Calculations on a Zn atom (bonded to 5 O; 3.76 Å from the defect) at an O vacancy holding one H (charge -1; as H on metal; the missing O was bonded to 1 In, 2 Ga and 1 Zn; nearest metals Zn at 1.6 Å, In at 2.0 Å, Ga at 2.3 Å, In at 3.2 Å and Ga at 3.4 Å) in InGaZnO$_{4}$ (amorphous, low density, 5.24 g/cm³) with LAK on r2SCAN geometries (remark: such values missed their lab check; a learned potential made the glass; it may ionize in a larger cell; metals trap two of the electrons, and in HSE06 such forms are almost never as stable as charge +1) yield a ⁶⁷Zn NMR quadrupolar coupling parameter C_Q of -24.3 MHz. With r2SCAN meta-GGA, we obtain for a Zn atom (bonded to 4 O; 3.94 Å from the defect) at an O vacancy (charge 0; the missing O was bonded to 2 In and 2 Ga; nearest metals Ga at 1.5 Å, Ga at 1.9 Å, In at 2.4 Å, In at 2.5 Å and Zn at 3.5 Å) in amorphous phase of In-Ga-Zn-O with 4:2:3 cation stoichiometry (remark: such values missed their lab check; a learned potential made the glass; it may ionize in a larger cell) a ⁶⁷Zn NMR quadrupolar coupling parameter C_Q of 21.8 MHz and a quadrupolar asymmetry of 0.63.